According to hybrid DFT (HSE06), MgHfO$_2$ (space group R3m) has a valence-band N$_v$*K* at the HSE06 level of 6.9, a minimum effective mass of holes over all directions at the HSE06 level of 0.37 m_e, an assured p-type complexity factor at the HSE06 level of 6.9 and an assured m*$_{DOS}$,h (HSE06) of 2.01 m_e.

According to hybrid DFT (HSE06), Zn$_2$BeS$_3$ (space group P$\bar{4}$m2) has a formation energy from the elements of -1.01 eV atom⁻¹.

According to r2SCAN+rVV10, Li$_7$Cu$_3$AlGe$_4$ (space group P$\bar{4}$3m) has a magnetic moment of 0.00 Bohr magnetons per atom.

At the DFT (r2SCAN) level, CoGaAs (space group F-43m) shows a formation energy from the elements of -0.12 eV atom⁻¹.

At the DFT (r2SCAN) level, SrMg$_2$Ga$_2$N$_4$ (space group P4/m) shows an atomic volume of 12.8 Å3/atom.

At the r2SCAN+rVV10 level, LaPt$_3$Se$_4$ (space group Pm$\bar{3}$n) shows a formation energy from the elements of -0.89 eV atom⁻¹.

At the DFT (r2SCAN) level, the (0001) surface of KGa3Al2SnP6 (space group P63mc) (remark: may be polar) shows a surface energy of 0.61 J/m².

At the DFT (r2SCAN) level, KNaNb$_2$O$_6$ (KNN) (space group R3) shows a calculated minimum direct band gap of 2.84 eV.